Calculated properties

crystal; symmetry; system; theory; remark; result
Ba2ScO4; I4/mmm; -; BLYP; doubtful: it includes the strain energy of another functional's geometry; heat of formation -3.0 eV atom⁻¹
AgSn2Sb; R-3m; P2/m-ordered, unlike-pair fraction 50%; r²SCAN; -; "lattice parameter along the a axis 4.200 angstrom; cell parameter along the c axis 20.73 angstrom; ρ_calc 7.406 g cm⁻³; average nearest-neighbor distance 2.931 angstrom"